Computed values

formula	symmetry	theory	result	experiment
cubic Li3As (trilithium arsenide)	Fm-3m, #225	hybrid DFT (HSE06)	calculated VBM–CBM gap 1.77 eV	-
tetragonal Ni7O8	P4/mmm, #123	r2SCAN+U	ΔHf -1.10 eV/atom	-
hexagonal BeIrTa	P-62m, #189	DFT (r2SCAN)	volume 13.2 Å3/atom	-
trigonal SnGa3Ni3Ge2	P3m1, #156	DFT (r2SCAN)	calculated VBM–CBM gap 0.00 eV	-
B2 rubidium chloride	-	G0W0 from r2SCAN	minimum direct gap from r²SCAN-based G₀W₀ 8.41 eV; minimum direct gap minus fundamental gap from G0W0 on top of r2SCAN 0.09 eV	RbCl (NaCl structure, Fm-3m): band gap 8.35 eV
BaRh2SnSb	I4mm	DFT (r2SCAN)	largest atomic magnetic moment 0.27 μ_B; μ_0M_s 0.06 T; modulus of the electron spin polarization P(EF) 24 %; energy by which FM order is favored over the best competing order 0.0 meV per magnetic atom	-
rhombohedral BePO3F	R3, #146	DFT (r2SCAN)	electronic contribution to the dielectric constant from r2SCAN 1.76	-
monoclinic Os2SbAsTe2	P21, #4	DFT (r2SCAN)	ΔHf -0.18 eV/atom	-